DFT results

trigonal HfAsI (space group P3m1) (biaxially strained by +2% in the (0001) plane) was studied in HSE06 (remark: doubtful: the step to a band edge, which was taken from another method's bands, may not hold here), where its theoretical E_g equals 2.02 eV.

monoclinic Ge5SiN8 (space group Pm) (biaxially strained by -2% in the (100) plane) was studied in PBE+D3(BJ), where its theoretical E_g equals 2.79 eV.

Within SCAN, orthorhombic GaAlNAs (space group Pmm2) (uniaxially strained by -3% along [001], zero transverse strain) is found to have a theoretical E_g of 0.00 eV.

Within GW (G0W0@PBE), cubic RbPbI3 (space group Pm-3m) is found to have a theoretical E_g of 2.02 eV.

Within AM05, cubic spinel CuRh2O4 (under uniaxial strain of +0.75% in the [110] direction) is found to have a theoretical E_g of 0.00 eV.

Within PBEsol, HfSnO4 (space group Cmmm) is found to have a theoretical E_g of 2.08 eV.

Within LDA, Li2FeTe2 (space group P-4m2) (-1% biaxial strain in the (001) plane) (remark: not the ground state) is found to have a theoretical E_g of 0.00 eV.

Cs2AuInBr6 (space group Fm-3m) was studied in B3LYP (remark: doubtful: the k-mesh, or the interpolation on it, may be too coarse), where its theoretical E_g equals 0.58 eV.